Computed values

Crystal & Space group & System & Theory & Remark & a$_{iso}$(¹⁷O) [MHz] & Axial component of the ¹⁷O hyperfine tensor, (A∥ − A$_{iso}$)/2 [MHz] & Oxygen-17 quadrupole coupling constant (QCC) [MHz] & Voronoi spin population of the atom [electrons] \\
\hline
beta-Ga$_{2}$O$_{3}$ & C2/m & complex of Ca replacing Ga and the Li interstitial, charge +1, spin 1/2, on the Ga site with 6 O at a mean 2.00 Å, about C1 symmetry, nucleus: O with 3 Ga at 1.84 to 1.97 Å, 2.78 Å from the atom with the most spin & DD-PBE0 on HSE06 geometries & - & -14.3 & -10.8 & 4.28 & 0.059 \\
α-quartz SiO$_{2}$ & P3$_{2}$21 & complex of Hf replacing Si and S replacing O, charge -1, spin 1/2, about C1 symmetry, nucleus: O with 1 Si at 1.59 Å and 1 Hf at 1.94 Å, 1.94 Å from the atom with the most spin & PBEsol on HSE06 geometries & this charge is never the stable one & -13.3 & -1.39 & -2.67 & 0.017 \\